First-principles data

Crystal; System; Theory; Remark; Minimum one-step migration barrier of H from a metal cation to a lattice oxygen, giving OH, in the +1 charge state [eV]; Lowest E_m for one H jump from metal to metal, charge +1 [eV]
H-occupied O vacancy in amorphous Sn-Zn oxide with Sn:Zn = 1:2; mean over sites; DD-PBE0; "a learned potential made the glass; not checked against measurements"; 1.03; 1.78